DFT results

compound  method  remark  result
KI(110)/As2Se3(010) heterostructure  r2SCAN+rVV10 with HSE06 band edges  -  valence offset (film less substrate) -0.57 eV; conduction offset (film less substrate) 2.17 eV
Rh3Hf on amorphous Al2O3  DFT (r2SCAN)  a learned potential made the glass  work function of the parted electrode 4.217 eV; unrelaxed work of separation 1.881 J/m²
GaP(100)–Pd3B interface  r2SCAN with HSE06 band edges  this method failed its lab check  electron barrier 1.36 eV; hole barrier 0.87 eV
crystalline RuZn in contact with a-HfO2  r2SCAN with HSE06 band edges  a learned potential made the glass; doubtful  hole barrier 3.442 eV